Computed values

HSE06 on r2SCAN geometries run on a-InGaZnO4 (low density, 5.24 g/cc), O atom (bonded to 1 In and 2 Ga at 1.83 to 2.28 Å), defect-free, quenched sample 7 (remark: such values missed their lab check; a learned potential made the glass) finished: C_Q(¹⁷O) = -4.59 MHz